Computed values

polar orthorhombic hafnium(IV) oxide (space group No. 29), Ta-on-Hf substitution paired with the H interstitial, charge -1, C1 symmetry, local vibrational mode: the highest of 3, mainly a stretch of Ta-H / PBEsol at r2SCAN's lattice / mode frequency (harmonic): 1634 cm^-1
amorphous InGaZnO4 with a surface OH density of 6.9 nm⁻², band of the O-H stretch of OH bonded to Ga (one mode per cell) at the reacting site before the step O-H* + TiCl4 → O-TiCl3* + HCl, 1.2 nm² cell / DFT-PBEsol (remark: such values missed their lab check in r2SCAN+rVV10; one small patch, and a learned potential made the glass) / harmonic normal-mode frequency: 3717 cm^-1
β-Si3N4(10-10) surface terminated with 4.5 NH2 and 4.5 NH per nm², band of the rock of CH3 bonded to Si (mixed with the antisymmetric Si-C stretch of CH3 bonded to Si; motion of the slab's own bonds; the 3rd highest in wavenumber of 3 such; 2 modes per cell) at the reacting site after the step N-H* + SiMe3(NMe2) → N-SiMe3* + HNMe2, 1.3 nm² cell / r2SCAN+rVV10 (remark: such values missed their lab check in r2SCAN+rVV10; the product may have lower forms; less sure, as it couples to atoms that were held) / harmonic freq. (intensity-weighted avg.): 662 cm^-1
alpha-quartz germanium(IV) oxide (space group No. 152), Si-on-Ge substitution paired with a Si-on-Ge substitution, charge 0, C1 symmetry, local vibrational mode: the highest of 16 / HSE06 at r2SCAN's lattice (remark: its lab check passed, but had no case like this) / mode frequency (harmonic): 1108 cm^-1